1. 4H-SiC, tantalum at the carbon position (Ta(C)), polytype 4H, site C(k), defect charge +3, Ta off-site after relaxation, similar to interstitial + adjacent vacancy, free-carrier scattering excluded, 1E20 defects/cm3: HSE06 (partly with r2SCAN force constants) + T-matrix and Boltzmann transport (remark: the same calculation in r2SCAN missed its lab check on dopants that give free carriers; the defect's scattering is probably a little low; from a small supercell, whose images affect the defect strongly) mean phonon-defect scattering rate at 2 THz (force-constant perturbation only) 0.50 ns⁻¹, mean phonon-defect scattering rate at 3 THz (force-constant perturbation only) 3.1 ns⁻¹, mean phonon-defect scattering rate at 4 THz (force-constant perturbation only) 14 ns⁻¹, mean phonon-defect scattering rate at 6 THz (force-constant perturbation only) 300 ns⁻¹, mean phonon-defect scattering rate at 8 THz (force-constant perturbation only) 200 ns⁻¹, mean phonon-defect scattering rate at 12 THz (force-constant perturbation only) 230 ns⁻¹